First-principles data

| crystal | symmetry | functional | remark | energy of mixing from Nb3Ag2 and Nb3Hg2 in the I4/mmm structure [meV/atom] |
|---|---|---|---|---|
| HgAg3Nb6 | Amm2 | optB88-vdW | doubtful: it includes the strain energy of another functional's geometry | -15.29 |